Simulation summary

Compound & Space group & Case & Method & Remark & Result \\
\hline
(101) tetragonal Ba$_2$SrBN$_3$ surface & #123 & terminated by a half-occupied layer of Sr, with Ba beneath, from the bulk band edges & DFT-r2SCAN & The ionisation energy lies outside the usual range, so it may be wrong & electron affinity χ 0.1 eV \\
tetragonal lanthanum orthovanadate & - & migration of the lanthanum interstitial, ion charge: 3, path: the easiest that leads in all three directions & r²SCAN on a learned potential's paths & - & 3D migration barrier 0.45 eV \\
InAsS3 & Pnma & (101) surface, ending in As over S and S, from the bulk band edges & DFT-HSE06 & - & E$_{vac}$ − E$_{VBM}$ 5.7 eV \\
In4GeSb2Te & I-42m & (001) surface, ending in half a plane of In over GeTe, from the bulk band edges & r²SCAN+rVV10 & - & electron affinity χ 4.4 eV \\